First-principles data

PBEsol on HSE06 geometries predicts that the (In_Hf–Li_i) defect complex in m-HfO2 (charge +1, spin 1/2, about C1 symmetry, nucleus: Hf with 7 O at 2.07 to 2.19 Å, 2.16 Å from the atom with the most spin) (remark: the isotropic part lacks core polarization) has an isotropic component of the ¹⁷⁷Hf hyperfine tensor of -14.8 MHz and a ¹⁷⁷Hf anisotropic hyperfine parameter b (A∥ = a + 2b) of -0.36 MHz.